First-principles data

polar orthorhombic (Pca21) HfO2 with Cd on 9.38% of the cation sites and compensating vacancies on 4.69% of the O sites, stress-free, one quasi-random Hf29Cd3O61 cell | r2SCAN+rVV10 (remark: not checked against measurements) | a-axis lattice constant 5.214 Å | b-axis length 5.040 Å | c-axis lattice parameter 5.078 Å
anatase TiO2 with 3 Ce for Ti in 8 formula units, one quasi-random cell, stress-free, space group P1, the ideal anatase cell's axes a ≤ b | r2SCAN+rVV10 (remark: not checked against measurements; the anatase cell is probably only metastable; the anatase cell is partly reconstructed; functionals give different forms of the anatase cell; the relaxation didn't fully converge) | a-axis lattice constant 3.534 Å | cell length b 3.804 Å | c-axis lattice constant 11.032 Å | unit-cell volume per formula unit (V/Z) 36.38 Å3 | maximum deviation of the cell angles from 90° 9.1 deg
(Zn, Hf)-codoped w-AlN with Zn on 8.33% and Hf on 8.33% of cation sites, (0001) film at -2% biaxial strain, one quasi-random Al40Zn4Hf4N48 cell | LDA (remark: not checked against measurements) | a-axis lattice constant 3.081 Å | c-axis lattice parameter 5.045 Å
rocksalt-structured GaN with 8.33% of its cation sites taken by Zn and 4.17% by Nb, stress-free, one quasi-random Ga42Zn4Nb2N48 cell | PBEsol (remark: not checked against measurements) | a-axis lattice constant 4.245 Å